When P42/mnm MgF2(101) on P-3m1 Mg3Sb2(01-11), fit 2 is calculated with r2SCAN+rVV10 with HSE06 band edges, the valence-band offset (film minus the substrate) is -5.78 eV and the conduction-band offset (film minus the substrate) is 3.33 eV.